Calculations on ordered InSe0.75S0.25 in P-3m1 (ordered, space group P-3m1, 0% unlike pairs) with PBE+D3(BJ) yield a formation enthalpy of -0.51 eV/atom. Calculations on SiPCl in Ima2 with PET-MAD-S 1.6+D3(BJ) (machine-learned potential) (remark: doubtful: it relaxed to a cell whose proportions differ from the given one's by over 8%) yield a formation enthalpy of -0.25 eV/atom. With DFT (PBEsol), we obtain for ScBN2 in R-3m (remark: doubtful: it includes the strain energy of another functional's geometry) a formation enthalpy of -0.41 eV/atom. Calculations on ordered Sr0.5Ca0.5HfO3 in P4/mmm with DFT (PBE) (remark: doubtful) yield a formation enthalpy of -3.32 eV/atom.